DFT results

monoclinic Rh3Bi4 (C2/m) by DFT-r2SCAN → elastic shear modulus 27 GPa, Young's modulus E 72 GPa
Cu2SiSe3 (Cmc21) by r2SCAN+rVV10 → elastic shear modulus 32 GPa, Young's modulus E 83 GPa
PdAs2 (Pa-3) by r2SCAN+rVV10 → elastic shear modulus 67.1 GPa, Young's modulus E 171 GPa
monoclinic Li4CuGa2SbS8 (Pc) by r2SCAN+rVV10 → elastic shear modulus 21 GPa, Young's modulus E 55 GPa
tetragonal NiB (I4_1/amd) by DFT-r2SCAN → elastic shear modulus 114 GPa, Young's modulus E 301 GPa
orthorhombic Cs2CaLu4Te8 (Pmma) by r2SCAN+rVV10 → elastic shear modulus 22 GPa, Young's modulus E 54 GPa
rhombohedral Cu2Ga (R3m) by DFT-PBEsol → elastic shear modulus 68 GPa, Young's modulus E 175 GPa
orthorhombic MgNi2O4 (Cccm) by r2SCAN+U → elastic shear modulus 93 GPa, Young's modulus E 231 GPa
triclinic Cu9O8(O2) (P-1) by r2SCAN+U+rVV10 → elastic shear modulus 48 GPa, Young's modulus E 130 GPa
Sr3Ca3RhPd2 (P-6) by DFT-r2SCAN → elastic shear modulus 17 GPa, Young's modulus E 44 GPa
monoclinic MnIn16Ga18SiAs36 (Pm) by r2SCAN+rVV10 → elastic shear modulus 36 GPa, Young's modulus E 91 GPa
monoclinic Pd3PtSb4 (P2/m) by DFT-r2SCAN → elastic shear modulus 34 GPa, Young's modulus E 93 GPa
orthorhombic Ag2Al4AsPS4 (Pmc2_1) by DFT-r2SCAN → elastic shear modulus 26 GPa, Young's modulus E 69 GPa
monoclinic SrTaN2 (P2_1/m) by r2SCAN+rVV10 → elastic shear modulus 56 GPa, Young's modulus E 146 GPa
orthorhombic NaLi10Ca4NbSi4S20 (I222) by r2SCAN+rVV10 → elastic shear modulus 21 GPa, Young's modulus E 55 GPa
Sc3Ti3N5 (C2/m) by DFT-PBEsol → elastic shear modulus 139 GPa, Young's modulus E 342 GPa
cubic Ni2AlSi (Fm-3m) by DFT-r2SCAN → elastic shear modulus 68 GPa, Young's modulus E 184 GPa
ε-InSe by r2SCAN+rVV10 → elastic shear modulus 15 GPa, Young's modulus E 39 GPa
hexagonal Mg2Ti3N2 (P6_3/mmc) by DFT-r2SCAN → elastic shear modulus 82 GPa, Young's modulus E 198 GPa
cubic Co3Si (Fm-3m) by DFT-r2SCAN → elastic shear modulus 103 GPa, Young's modulus E 267 GPa
triclinic Cs2TlBiSe3 (P-1) by r2SCAN+rVV10 → elastic shear modulus 5 GPa, Young's modulus E 13 GPa
rhombohedral NaTi5O4 (R3m) by r2SCAN+rVV10 → elastic shear modulus 120 GPa, Young's modulus E 292 GPa
GaSn2Bi (I-42d) by DFT-r2SCAN → elastic shear modulus 21 GPa, Young's modulus E 55 GPa
RaIrGa4 (Pmma) by DFT-PBEsol → elastic shear modulus 31 GPa, Young's modulus E 79 GPa